Computed values

[PBEsol] InGa₂AlO₆ (No. 146): effective mass of electrons = 0.23 m_0
[PBE] ordered Sn₀.₅Si₀.₅O₂ (No. 4), (010) in-plane biaxial strain of +1%: effective mass of electrons = 0.54 m_0
[PBEsol] Sn₃ZnO₄, isolated sheet: effective mass of electrons = 0.68 m_0
[PBE+D3(BJ)] B₄N₃P (No. 187) (remark: doubtful: the gap is so narrow that the bands may be inverted): effective mass of electrons = 0.06 m_0